SrAl6ZrO12 (space group C2), -3% biaxial strain in the (100) plane | SevenNet-l3i5+D3(BJ) (machine-learned potential) | V/N 12 Å3/atom
Ge2SiSn (space group No. 160) | revPBE+SOC | V/N 26 Å3/atom
Ag6InSi (space group No. 123) | DFT-PBE | near-Fermi-level density of states (DOS, window half-width ≈ 0.2 eV) 0.272 states/eV per atom
GaO3Sc (space group No. 12), uniaxial [100] strain of -1% | DFT-PBE (remark: doubtful) | hole effective mass (harmonic mean over directions) 1.357 m_0
FePt3 (space group No. 65) | TPSS | magnetic moment 1.0 Bohr magnetons per atom [expt.: FePt3 (disordered, Fm-3m): saturation moment per atom = 1 μB (disordered by plastic deformation, 24.9 at.% Fe)]
CuPt-ordered Ga2PAs (space group R3m), +3% uniaxial strain along [0001] | DFT-PBE | strain energy per atom 7.843 meV per atom | uniaxial stress (tension positive) 3.866 GPa
Li3S5SeV3 (space group No. 8), ε_biax = +0.75% in the (001) plane | DFT-PBEsol | V/N 15 Å3/atom
AsIPdPt (space group No. 156) | DFT-r2SCAN | cell parameter a 3.833 angstrom | density 9.810 g/cm3 | ⟨d_NN⟩ 2.676 angstrom
L12 Fe3Ga (space group Pm-3m) | DFT-PBE | magnetic moment 1.7 Bohr magnetons per atom
GeRu4Si3 (space group No. 146), uniaxial [0001] strain of +1.5% | MACE-MPA-0 (machine-learned potential) | V/N 14 Å3/atom
YCu6Al6 (space group Immm) | PET-OMAD-S (machine-learned potential) | formation energy -0.4 eV atom⁻¹
MgO8Ta2Zr (space group No. 8) | HSE06@PBE | theoretical E_g 5.1 eV
Au2Ca3HgSr3Zn (space group No. 38), ε_biax = +2.4% in the (001) plane, all other strains zero | PET-OMAD-S (machine-learned potential) | strain energy per atom 7.571 meV per atom | mean in-plane normal stress in the tension-positive convention 1.605 GPa
AlInN2 (space group No. 26) | PET-OMat-S (machine-learned potential) (remark: without LO-TO splitting) | highest-frequency Γ mode without LO–TO splitting 693 1/cm
AlC4SiTi6 (space group No. 187) | revPBE | formation energy -0.8 eV atom⁻¹
Ni2OsSi (space group No. 225), in the unit cell of FeNi2Si | DFT-PBEsol | magnetic moment 0.0 Bohr magnetons per atom